Computed values

GGA-PBEsol predicts that a 2D slab of Sn2ZrHfS8 has an electron affinity of 5.30 eV.

HSE gives a 2D slab of ScCl3 an electron affinity of 3.56 eV.

RPBE gives a 2D slab of In3ScBi2Sb2Te12 (remark: doubtful) an electron affinity of 4.91 eV.

GGA-PBEsol predicts that a 2D slab of MoWS2Te2 (+4.8% biaxial strain in its plane) has an electron affinity of 4.38 eV.